Simulation summary

[r²SCAN+rVV10] TiTa2Se2S4 in P3m1: μ0M = 0.087 T, Fermi-level spin polarization = -56 %
[r²SCAN+U+rVV10] Mn(HF2)F3 in C2/c: μ0M = 0.46 T
[r²SCAN] LaCe3N4 in Cmmm: μ0M = 0.17 T, Fermi-level spin polarization = 56 %
[r²SCAN] Fe5Zn4 in I4/mmm: μ0M = 1.34 T, Fermi-level spin polarization = -42 %
[r²SCAN] Co3Ni3Cu in P63/m: μ0M = 1.21 T, Fermi-level spin polarization = -68 %
[r²SCAN+rVV10] La8CoIr3 in R-3m: μ0M = 0.044 T, Fermi-level spin polarization = 0.0 %
[r²SCAN] Zr12Co6Sb in Im-3: μ0M = 0.048 T, Fermi-level spin polarization = 1 %
[r²SCAN+U] CrTaMoO6 in C2/c: μ0M = 0.59 T
[r²SCAN] WMo2Cr in F-43m: μ0M = 0.054 T, Fermi-level spin polarization = -15 %
[r²SCAN+rVV10] Na3ThPu2Se6 in C2/m: μ0M = 0.40 T, Fermi-level spin polarization = 100 %
[r²SCAN+rVV10] PdCr2Ta4Se12 in C2/m: μ0M = 0.17 T, Fermi-level spin polarization = -77 %
[r²SCAN] Ni12SiAs3 in P4/mmm: μ0M = 0.059 T, Fermi-level spin polarization = 16 %
[r²SCAN] AgCu2PdF8 in C2/m: μ0M = 0.076 T, Fermi-level spin polarization = -100 %
[r²SCAN] ZrMnFe in Pm: μ0M = 0.52 T, Fermi-level spin polarization = 13 %
[r²SCAN] Fe6RhPt in P4/mmm: μ0M = 2.16 T, Fermi-level spin polarization = -49 %
[r²SCAN] Ag3GeF8 in C222: μ0M = 0.058 T, Fermi-level spin polarization = -97 %